Within r2SCAN+rVV10, Tl$_{3}$Cu$_{2}$PaS$_{6}$ in C2/m is found to have a states at Fermi level with spin-orbit coupling of 0.06 per eV per atom.
Within r2SCAN meta-GGA, TiRhAuZn in P4mm is found to have a states at Fermi level with spin-orbit coupling of 0.60 per eV per atom.
Ca$_{2}$RuAuN in P4/mmm was studied in r2SCAN meta-GGA, where its states at Fermi level with spin-orbit coupling equals 0.39 per eV per atom.
Ca$_{3}$Au$_{2}$Pb$_{3}$ in P$\bar{6}$2m was studied in r2SCAN meta-GGA, where its states at Fermi level with spin-orbit coupling equals 0.43 per eV per atom.